First-principles data

r²SCAN run on rhombohedral Ba9W7O27 [R-3m] finished: ΔHf = -2.81 eV per atom
r²SCAN run on monoclinic Mo24Si47 [C2], spin-unpolarized finished: volume = 13.4 Å³/atom
r²SCAN run on orthorhombic Sr3LaAl8 [Cmcm] finished: ΔHf = -0.34 eV per atom
r2SCAN (on a learned potential's structures, which DFT didn't relax again where its forces were small, with any size correction from that potential's own relaxations) run on monoclinic La2Ti3O9 [Cm], ion: Cu, by: interstitial, directions: 1 (remark: here with no correction for the supercell's size) finished: copper interstitial migration energy along the most favorable pathway = 4.47 eV